Calculated properties

At the HSE06+SOC level, negative charge carriers (e⁻) in Na2S·5H2O (space group Cmcm) shows a largest ratio of power factor to scattering time at 300 K of 2.7 ×10¹⁰ W/(m K² s), a largest ratio of power factor to scattering time at 600 K of 7.5 ×10¹⁰ W/(m K² s) and a largest ratio of power factor to scattering time at 900 K of 14 ×10¹⁰ W/(m K² s).
At the r²SCAN and HSE06 level, La15GdO24 (space group C2) (remark: signs depend on the cell's orientation) shows a piezoelectric charge coefficient d34 of -0.7 pC/N and a piezoelectric charge coefficient d36 of 0.0 pC/N.
At the r2SCAN level, Ca2PdNbO6 (space group P21/m) (at 600 K) shows a phonon thermal conductivity (κph) of 2.9 W m⁻¹ K⁻¹, a phonon thermal conductivity of the isotopically pure crystal of 2.9 W m⁻¹ K⁻¹, a lattice contribution to the thermal conductivity with 100 nm grains of 2.5 W m⁻¹ K⁻¹, a lattice heat diffusivity of 0.89 mm²/s, an isochoric volumetric heat capacity of 3.22 MJ/(m³ K) and a heat-capacity-weighted anharmonic phonon linewidth as a percentage of frequency of 5.1.
According to r2SCAN, ordered ZnGe0.5Si0.5P2 (space group I-4) has an αe of 0.186, an electron polaron stabilization energy of 8.9 meV, a polaron mass for electrons of 0.55 mₑ, a hole–LO-phonon Fröhlich coupling αh of 0.166, a stabilisation energy of the hole polaron of 8.0 meV and an effective LO phonon energy ħω_LO of 48 meV.
According to HSE06, KGeON (space group Pca21) has an ion-clamped dielectric constant of 3.23, a refractive index n of 1.80, a birefringence Δn of 0.117, a sub-bandgap reflectance of 0.081 and an optical polarizability of 6.17 Å³ per formula unit.
At the r2SCAN level, Tl2V8O21 (space group C2/m) shows a closest V–O contact distance of 1.58 Å and a closest Tl–O contact distance of 2.87 Å.
According to HSE06+SOC, negative charge carriers (e⁻) in Sr4Sn4O11 (space group P1) has a Seebeck coefficient (1e+18 cm⁻³ doping, 300 K) of -521 μV K⁻¹, a Seebeck coefficient (1e+19 cm⁻³ doping, 300 K) of -328 μV K⁻¹, a Seebeck coefficient (1e+20 cm⁻³ doping, 300 K) of -161 μV K⁻¹ and a Seebeck coefficient (1e+21 cm⁻³ doping, 300 K) of -68 μV K⁻¹.
At the r2SCAN level, AcOBr (space group P4/nmm) shows an effective LO phonon energy ħω_LO of 37 meV.